Calculated properties

| Formula | Space group | System | Functional | Remark | Isotropic ¹¹⁵In hyperfine coupling a [MHz] | Axial ¹¹⁵In hyperfine coupling b (A∥ = a + 2b) [MHz] |
|---|---|---|---|---|---|---|
| bixbyite In2O3 | Ia-3 | C_O-F_O, charge 0, spin 1/2, about C1 symmetry, nucleus: In with 4 O at 2.11 to 2.23 Å and 1 C at 2.17 Å, 2.17 Å from the atom with the most spin | DD-PBE0 on HSE06 geometries | this charge is never the stable one; the isotropic part lacks core polarization | 60.1 | 18.7 |
| zinc blende InP | - | P_In center, charge +1, spin 1/2, about C3v symmetry, nucleus: In with 4 P at 2.56 Å, 6.46 Å from the atom with the most spin, mean of 3 alike | DD-PBE0 on HSE06 geometries | its structure isn't quite that of the measured centre; the isotropic part lacks core polarization | 45.6 | 2.37 |